Simulation summary

Q: What does PBEsol give for BaLaZn2Si2 (space group P-3m1, trigonal)?
A: The volume is 23.7 Å³/atom.

Q: What does LDA give for Zn8S3SeTe4 (space group P3m1, trigonal) (remark: doubtful: it includes the strain energy of another functional's geometry)?
A: The enthalpy of formation is -0.56 eV/atom.

Q: What does r²SCAN+rVV10 give for ZrPtSe3Te (space group P3m1)?
A: The unit cell dimension a is 3.821 Å, the c is 11.82 Å, the ρ is 7.232 g/cm³ and the average nearest-neighbour interatomic distance is 2.642 Å.

Task: estimate the HSE12s result for InRhTe2 (space group R-3m, rhombohedral).
Answer: computed band gap 0.00 eV

Q: What does Stillinger-Weber (force field) give for CdHgZnS3 (space group Pmm2, orthorhombic)?
A: The incompressibility is 68 GPa.

Task: estimate the PBEsol result for Y2ScAlN4 (space group Pmmm, orthorhombic) (remark: without LO-TO splitting).
Answer: highest Γ-point phonon frequency 659 cm⁻¹

Q: What does PBEsol give for Rh2CuGe (space group P4/mmm, tetragonal) (remark: without LO-TO splitting)?
A: The highest Γ-point phonon frequency is 269 cm⁻¹.

Q: What does SCAN give for Ge3Al5 (space group Cmmm)?
A: The volume is 16.9 Å³/atom.